First-principles data

Formula & Space group & System & Method & Remark & Result \\
\hline
bixbyite In2O3 & - & Zn(In)–N(O), charge +3, C1 symmetry, local vibrational mode: the highest of 3 & PBEsol at r2SCAN's lattice & its lab check passed, but had no case like this & mode frequency (harmonic) 1114 cm^-1 \\
an N vacancy near the interface of Si3N4 on GaN(1-100) & - & 0.5 Å into the GaN from interface 2, at a site bonded to 3 Ga + 1 Si & hybrid DFT (HSE06) & one site in one model; this method missed its lab check & isotropic 69Ga hyperfine parameter at the most spin-polarized atom in charge state -2 2527.2 MHz \\
zinc-blende GaAs & F-43m & Te on As's site next to a vacancy of Ga, in its lowest form at each charge & DD-r2SCAN & - & lowest principal value of the elastic dipole tensor for q = -1, E_F = E_VBM (positive = expansive) -5.0 eV; second-largest principal value of the elastic dipole tensor P_ij at q = -1 with the Fermi level at the valence band edge (positive sign for expansion) -0.3 eV; elastic dipole tensor, max. principal value (q = -1, E_F at VBM, > 0 for expansion) 1.0 eV \\
[Co(H2PO4)2(H2O)4]+ (solvent: water) & - & octahedral, singlet, ligand bound by 2 phosphoryl O, protonated at phosphoryl O ×4; ligand, in any protonation state: phosphate & ωB97M-V/SMD//B3LYP-D4 with 12 explicit outer waters & - & Σq_IAO(outer H2O) 0.68 e \\
rutile SnO2 & P42/mnm & Ag on Sn's site, net spin 0 μB at charge +1 and 1 μB at charge 0 & DD-r2SCAN & - & (0/+) thermodynamic transition level above the valence band edge 1.24 eV; donor ionization energy (0/+) 2.75 eV \\
a-HfO2 on a-Al2O3 & - & O atom (bonded to 4 Hf at 2.00 to 2.37 Å; 2.2 Å from the defect's centre; 2.2 Å into the amorphous HfO2 from the interface) at an O vacancy (charge 0; 0.5 Å into the amorphous HfO2 from the interface) in a stack & HSE06 ΔSCF & atoms' shifts narrowly missed their lab check; one small model of the interface & O 1s binding energy shift relative to the average inside the defect-free amorphous HfO2 0.86 eV \\
InP (indium phosphide) & F-43m & ordered Sn-for-In substitution (1 per 8 In sites), electrically neutral F-43m cell of In7SnP8, shear loading along [11-2] on (111), fully relaxed apart from the imposed shear & DFT (r2SCAN) & - & stored elastic energy under 21% shear deformation 47.2 meV atom⁻¹; stored elastic energy under 24.5% shear deformation 62.7 meV atom⁻¹; stored elastic energy under 28% shear deformation 80.1 meV atom⁻¹; stored elastic energy under 31.5% shear deformation 98.7 meV atom⁻¹; stored elastic energy under 35% shear deformation 118.2 meV atom⁻¹; stored elastic energy under 38.5% shear deformation 138.2 meV atom⁻¹ \\
vacancy-compensated Y-doped HfO2 in the antipolar Pbca structure, 12.5% Y on cation sites, 3.12% V_O on O sites & - & polar-phase (001) in-plane lattice, ε_∥ = +2%, this phase in its lowest-energy epitaxial orientation, single quasirandom Hf28Y4O62 supercell & r2SCAN+rVV10 & not checked against measurements & calculated band gap (counting any defect levels) 4.42 eV \\
monoclinic ZrO2 & P21/c & Nb on Zr's site next to interstitial H, in its lowest form at each charge & hybrid DFT (HSE06) & not checked against measurements & acceptor ionization energy (-/0) 4.24 eV; pressure coefficient of the energy separation from the VBM up to the (0/-1) level 16 meV/GPa; pressure coefficient of the (0/-1) transition level relative to the conduction band, as depth below the CBM -19 meV/GPa \\
an adlayer of CO on Rh(100) & - & 1.16 nm² cell & optB88-vdW//rev-vdW-DF2 & - & E_ads per adsorbate at 12.0 nm⁻² (average, negative = bound) -1.85 eV; E_ads per adsorbate at 13.8 nm⁻² (average, negative = bound) -1.73 eV \\
reaction AlH3(N(CH3)3)* → AlH2(N(CH3)3)* + H* on Al-terminated Al3Ti(110) precovered with 10.0 Cl per nm² & - & A = 1.4 nm² & harmonic transition-state theory on r2SCAN+rVV10//rev-vdW-DF2 & the same calculation in rev-vdW-DF2 missed its lab check on clean surfaces' barriers; the surface itself rearranges; an adsorbed state may be short-lived; it may split as it lands; the layer has a lower arrangement that the search missed; the layer rearranges into a higher form than its reference, and a lower one may exist; may include a further rebuilding of the surface; no saddle, and the path may rise further; may be too fast, as any rise to the separated fragments isn't counted & base-10 logarithm of the forward reaction rate constant in s⁻¹ at 200 °C 4.3; base-10 logarithm of the forward reaction rate constant in s⁻¹ at 300 °C 5.8; base-10 logarithm of the forward reaction rate constant in s⁻¹ at 400 °C 6.9 \\
clean Mo(110) & - & band of the Mo-C stretch of CH3 bonded to Mo and Si (mixed with the skeletal bend at Si bonded to three C and three Mo; one mode per cell) at the reacting site before the step F* + SiMe3* → SiMe3F (earlier: SiMe3F dissociates at its bond to F), simulation cell of 1.1 nm² & DFT-PBEsol & not checked against measurements & infrared band strength per cell for out-of-plane polarisation 4.1 km/mol \\
AgCl(100) & - & reaction Ag(PMe3)* + Cl* → Ag vacancy + AgCl(PMe3)(g) at a top Ag atom (originally bonded to 4 Cl), cell area 1.81 nm² & rev-vdW-DF2//r2SCAN+rVV10 & not checked against measurements; the whole slab distorted, so it may not be the real surface & ΔE_des of the etch product 1.75 eV \\
Pt interstitial in a-Ta50C25N25 & - & initial guess: largest voids, structure relaxed, mean across sites & DFT (r2SCAN) & this method missed its lab check; a learned potential made the glass; other atoms move most in some hops; the glass settled further at some sites; single hops understate the barrier to diffusion & E_m of the easiest single hop 1.74 eV \\
gaseous NiCl2(AsH3) & - & name: (arsine)dichloronickel & binary-encounter-Bethe (BEB) theory on G0W0 levels//ωB97X-D3(BJ) & not checked against measurements & total electron impact ionisation cross-section at 70 eV 14.3 Å²; total electron impact ionisation cross-section at 100 eV 14.1 Å²; total electron impact ionisation cross-section at 200 eV 11.6 Å²; total electron impact ionisation cross-section at 500 eV 7.18 Å²; total electron impact ionisation cross-section at 1000 eV 4.46 Å² \\
amorphous gallium-zinc oxide (1:5 Ga:Zn) & - & Zn atom (with a share of the trapped electrons; neighbours O at 1.98, 2.07 and 2.09 Å; nearest metal Zn at 2.54 Å; 1.74 Å from the defect) at an O vacancy (charge 0; the missing O was bonded to 4 Zn; nearest metals Zn at 1.3 Å, Zn at 1.7 Å, Zn at 1.8 Å, Zn at 2.9 Å and Zn at 3.5 Å) & DFT (r2SCAN) & a learned potential made the glass & sphere-projected s population difference for the same atom (defective minus defect-free) 0.06 \\
La- and Ta-codoped o-ZrO2 (Pca2₁), La at 6.25% and Ta at 6.25% of the cation sublattice & - & polar-phase (001) in-plane lattice, ε_∥ = 0%, this phase in its lowest-energy epitaxial orientation, single quasirandom Zr28La2Ta2O64 supercell & DFT-PBEsol & not checked against measurements & shortest pseudocubic lattice parameter 5.086 Å; pseudocubic lattice parameter b_pc, with a_pc ≤ b_pc ≤ c_pc 5.104 Å; longest pseudocubic axis 5.276 Å \\
Y2O3 in non-crystalline form & - & reaction Y-O + NH3 → Y-NH2 + H-O of one molecule with one Y-O bond, one scissile bond of 2.12 Å picked for a low-energy TS, attacked Y centre bearing 5 O, departing O bearing 4 Y at 96°, 98° and 160° to the scissile bond & PBE0-D3(BJ) on r2SCAN+rVV10 geometries & not checked against measurements; a learned potential made the glass; other bonds change too; the search is unsure in glasses with a metal & relative energy ΔE of the reactant complex (free gas + empty glass = 0) -0.20 eV \\
monoclinic Ga2O3 & - & Mg(Ga)–C(O), charge +2, spin 1/2, on the O site with 3 Ga at a mean 1.91 Å and the Ga site with 6 O at a mean 2.00 Å, about C1 symmetry, nucleus: Ga with 3 O at 1.81 to 1.86 Å and 1 C at 2.01 Å, 2.01 Å from the atom with the most spin & r2SCAN on HSE06 geometries & the isotropic part lacks core polarization; in a test radical the isotropic part was over 25% off the all-electron value & A_iso(⁶⁹Ga) 41.8 MHz; anisotropic part (A∥ − a_iso)/2 of the ⁶⁹Ga hyperfine interaction 15.3 MHz \\
clean Co(0001) & - & band of the bend of NH bonded to C and two Co (mixed with the bend of CH bonded to two C; the highest in wavenumber of 3 such; one mode per cell) at the reacting site after the step aniline → NHPh* + H* (aniline dissociates at a bond to H), simulation cell of 0.8 nm² & DFT-PBEsol & not checked against measurements; the product may have lower forms & infrared band strength per cell for out-of-plane polarisation 0.9 km/mol \\
intermetallic RuTi & Pm-3m & one Cl atom captured by the Ru monovacancy, Cl coordinated by 4 Ti and 1 Ru & RPBE on rescaled r2SCAN geometries & not checked against measurements & binding energy of interstitial chlorine to the vacancy excluding ZPE (positive for attraction) 4.26 eV; trapping energy of interstitial chlorine at the vacancy (positive if trapping is favourable, including r2SCAN zero-point energy) 4.28 eV \\
polar Pca2₁ ZrO2 with cation-site La and anion-site Cl fractions of 6.25% and 3.12% respectively & - & fully relaxed, single Zr30La2O62Cl2 SQS & r2SCAN+rVV10 & not checked against measurements & lattice parameter a 5.334 Å; cell parameter b 5.128 Å; c lattice parameter 5.146 Å \\
Au interstitial in hydrogenated amorphous silicon nitride (a-SiN:H, 20 at.% H) & - & charge: +1, configurational average over supercells & DFT (r2SCAN) & the glass is a bond-switching model & QTAIM charge of Au at the transition state of migration 0.21 e; transition-state total magnetic moment for migration 0.0 μB; distance from Au to its nearest atom at the transition state of migration 2.01 Å; strain energy of the amorphous host at the migration saddle point 1.58 eV \\
[Zr(C6H5O7)(OH)2(H2O)2]− in water & - & capped octahedral, singlet, ligand bound by 1 alcohol O and 2 carboxyl O, protonated at carboxyl O; ligand, in any protonation state: citrate & ωB97M-V/SMD//B3LYP-D4 with no outer waters & - & partial charge on Zr from IAO population analysis 1.72 e; q_IAO(cit) -2.06 e; average IAO charge per hydroxide ligand -0.50 e; mean IAO fragment charge per aquo ligand 0.17 e; intrinsic atomic orbital (IAO) charge of the most positive hydrogen 0.437 e \\
O_i point defect near the interface of a-HfO2 on a-In2O3 & - & 1.1 Å into the amorphous In2O3 from interface 2, bonded to 2 In + 1 O at charge +2, bonded to 1 Hf + 3 In at charge -2 & HISS & one site in one model; shallow levels aren't counted; includes a wider rearrangement of the stack; the defect moves or rebonds away from this site; its depth differs with its charge & stable charge state at the a-In2O3 VBM 2 e; stable defect charge for the Fermi level at the bottom of the conduction band of amorphous In2O3 -2 e \\
ordered Hf0.5Zr0.5O2 & Pc & W(Hf)–Sc(Hf), ordered alloy, ground-state structure in each charge state & hybrid DFT (HSE06) & its two charges lie on unlike sites or axes; not checked against measurements & (0/+) thermodynamic transition level above the valence band edge 3.26 eV; pressure coefficient of the energy separation from the VBM up to the (+1/0) level -2 meV/GPa; pressure coefficient of the (+1/0) transition level relative to the conduction band, as depth below the CBM 13 meV/GPa \\
Si(100)-(2×1) with two F atoms per dimer, one at each end & - & surface F atom (bonded to Al of the adsorbate; 1.0 Å below the adsorbate-free surface's top heavy atom) beside reacted AlEt3 (split into C4H10AlF (with F from the slab, on F) and C2H5 (on Si)), coverage 0.85 × 10¹⁴ cm⁻² & r2SCAN on r2SCAN+rVV10 geometries & other products may be lower & initial-state Bader charge of F (no core hole) -0.89 e; QTAIM charge of F in the presence of the core hole, including the hole's charge -0.08 e \\
TiN(111) with a complete NH monolayer at the would-be N positions & - & surface N atom (bonded to 3 Ti, and to B of the adsorbate; 0.1 Å above the adsorbate-free surface's top heavy atom) beside the adsorbed product of the step N-H* + BCl3 → N-BCl2* + HCl, coverage 1.08 × 10¹⁴ cm⁻² & r2SCAN ΔSCF on r2SCAN+rVV10 geometries & its lab check passed, but had no case like this; an idealized termination; the product may have lower forms & BE(N 1s) relative to the Fermi edge with single-line experimental calibration 396.78 eV; XPS chemical shift of N 1s from the substrate component -0.44 eV; N 1s XPS shift due to initial-state effects, measured from the substrate's own peak -1.04 eV; relaxation contribution to the N 1s chemical shift with respect to the substrate peak 0.60 eV \\
a CuInP2S6-type monolayer of CuYP2Se6 & - & relaxed from a polar start, dipole pointing up & DFT (LDA) & not checked against measurements; another form is lower than the polar one & valence-band maximum (VBM) vs. vacuum above the slab -5.721 eV; conduction band edge with respect to the vacuum level above the slab -4.455 eV \\
amorphous indium-zinc oxide (1:5 In:Zn) & - & Zn atom (bonded to 3 O; 3.54 Å from the defect) at an O vacancy with one H 4.0 Å away (charge -1; as H on metal; the missing O was bonded to 4 Zn; the metals nearest to the vacant site are In at 1.9 Å, Zn at 2.0 Å, Zn at 2.0 Å, Zn at 2.0 Å and In at 3.2 Å) & DFT (r2SCAN) & such values missed their lab check; a learned potential made the glass; it may ionize in a larger cell; metals trap two of the electrons, and in HSE06 such forms are almost never as stable as charge +1 & ⁶⁷Zn NMR quadrupolar coupling parameter C_Q 50.3 MHz; quadrupolar asymmetry 0.53 \\
gaseous CF3I & - & name: trifluoroiodomethane & binary-encounter-Bethe (BEB) theory on Hartree-Fock orbitals with an ωB97M-V threshold & this method missed its lab check & total electron-impact ionization cross section at the peak 8.66 Å² \\
hydrogen interstitial (H_i) in a-In-W-Zn-O with In:W:Zn = 3:1:2 & - & sample mean & HSE06 + transition-state theory with r2SCAN prefactors & a learned potential made the glass; the activation energy is too high, to judge by measurements on In-Ga-Zn oxides & log10(D [cm²/s]) (q = +1, T = 100 °C) -17.7; log10(D [cm²/s]) (q = +1, T = 200 °C) -14.3; log10(D [cm²/s]) (q = +1, T = 300 °C) -12.1; log10(D [cm²/s]) (q = +1, T = 400 °C) -10.6 \\